DFT results

Crystal	Space group	System	Theory	Remark	Result
ordered ZnS<sub>0.5</sub>Se<sub>0.5</sub>	R-3m	on the lattice of Sn2SSe	DFT-PBE	doubtful	near-Fermi-level density of states (DOS, window half-width ≈ 0.2 eV) 0.335 states/eV per atom
HfNbCN	R3m	-	DFT-PBEsol	-	near-Fermi-level density of states (DOS, window half-width ≈ 0.2 eV) 0.335 states/eV per atom; average Fermi velocity 6.587 10⁵ m/s